Crystal & Symmetry & Case & Method & Remark & Result & measured \\
\hline
tetragonal Nb₂N₃ & P4̄m2, No. 115 & - & r2SCAN meta-GGA & - & E_f -1.11 eV/atom & - \\
trigonal CoTi₃V₄S₁₄ & P3, No. 143 & - & HSE06 hybrid DFT & - & calculated energy band gap 0.52 eV & - \\
Zn3RhSe4 & P-43m & - & r2SCAN meta-GGA & - & calculated energy band gap 0.39 eV & - \\
NiVTcO7 & R-3 & - & r2SCAN+U+rVV10 & - & average volume per atom 12.2 Å³ per atom & - \\
tetragonal Zr₅Ta₄C₅N₄ & I4/mmm, No. 139 & - & r2SCAN meta-GGA & - & bulk modulus B 275 GPa & - \\
rhombohedral K₂BiSbTe₄ & R3̄m, No. 166 & - & r2SCAN meta-GGA & - & bulk modulus B 28 GPa & - \\
LaAlS3 & Pna21 & - & HSE06 hybrid DFT & - & calculated energy band gap 3.42 eV & - \\
tetragonal AcNiC₂ & P4/nmm, No. 129 & (211) slab, without spin polarization & r2SCAN meta-GGA & perhaps lowered by a distortion & surface energy γ 0.63 J/m^2 & - \\
tetragonal Ta₈Pt₂C₇ & P4/mmm, No. 123 & - & r2SCAN meta-GGA & - & E_f -0.61 eV/atom & - \\
KAgMo3O10 & Pnma & - & r2SCAN+U & - & calculated Eg^dir 2.64 eV & - \\
Li2Mg10N3F13 & I4/mmm & - & r2SCAN+rVV10 & - & average volume per atom 10.4 Å³ per atom & - \\
monoclinic B₂₃C₁₈N₂₃ & Cm, No. 8 & - & r2SCAN meta-GGA & - & crystal density 2.19 g/cc; energy above the convex hull of competing phases 36 meV/atom; cohesive energy of the solid 7.03 eV/atom & - \\
Ga2AlS4 & R-3m & - & r2SCAN meta-GGA & - & high-frequency dielectric constant ε∞ (r2SCAN) 5.63 & - \\
Mn3NiGe3 & Pnma & (100) surface & r2SCAN meta-GGA & - & E_vac − EF 4.69 eV & - \\
rhombohedral Y₂S₃ & R3̄m, No. 166 & - & r2SCAN+D4 & - & E_f -2.32 eV/atom & Y2S3 (P21/m): formation enthalpy = -1180 kJ/mol (298 K) \\
cubic NaSr₇O₇F & P2₁3, No. 198 & - & DFT (PBEsol) & - & modulus of rigidity 49 GPa; Young's modulus 122 GPa & - \\